First-principles data

GaO6Tb3 (Cmc2_1, orthorhombic), (221) slab by r2SCAN meta-GGA (remark: may be polar) => surface energy per unit area 1.3 J/m^2
Cu19Sn16 (P1, triclinic), (1-10) slab by r2SCAN meta-GGA => surface energy per unit area 0.9 J/m^2
NaScTiO4 (Pmc21), (011) surface by r2SCAN meta-GGA => surface energy per unit area 1.2 J/m^2
NdPt2Zn9 (I4_1/amd, tetragonal), (101) slab by r2SCAN meta-GGA => surface energy per unit area 1.3 J/m^2
Pt2MnAl (I4/mmm), (112) surface by r2SCAN meta-GGA => surface energy per unit area 1.5 J/m^2
In7Se20Y (Cm, monoclinic), (010) slab by r2SCAN+rVV10 => surface energy per unit area 0.5 J/m^2
Zn2Ga2O5 (R3m), (11-26) surface by r2SCAN meta-GGA => surface energy per unit area 1.3 J/m^2
IrRu2 (Cmcm, orthorhombic), (130) slab by r2SCAN meta-GGA => surface energy per unit area 3.1 J/m^2
Fe4Tc (Fmmm, orthorhombic), (113) slab by r2SCAN meta-GGA => surface energy per unit area 2.6 J/m^2
β-HgS (F-43m, cubic), (110) slab by r2SCAN meta-GGA => surface energy per unit area 0.2 J/m^2
HfPd5 (Cmmm, orthorhombic), (010) slab by r2SCAN+rVV10 => surface energy per unit area 1.8 J/m^2
In2LiRu (Fm-3m, cubic), (111) slab by r2SCAN meta-GGA => surface energy per unit area 0.9 J/m^2
N3Sc2Ti2 (C2/m, monoclinic), (101) slab by r2SCAN meta-GGA => surface energy per unit area 1.4 J/m^2
PdSn (Pnma), (001) surface by r2SCAN meta-GGA => surface energy per unit area 1.0 J/m^2
AsCoHf (Pnma, orthorhombic), (112) slab, ISPIN = 1 by r2SCAN meta-GGA => surface energy per unit area 1.8 J/m^2
Al2AsSe (P4/mmm, tetragonal), (211) slab by r2SCAN meta-GGA => surface energy per unit area 0.3 J/m^2